Calculated properties

With r2SCAN meta-GGA, we obtain for SnHfPb2O6 in No. 146 an E_f of -2.19 eV atom⁻¹.